Simulation summary

We ran r²SCAN+rVV10 on P63/mmc Mg(0001) on P63/m Si3N4(10-10) (remark: this method failed a lab check: work of separation) and found that its interfacial work of separation is 2.24 J m-2.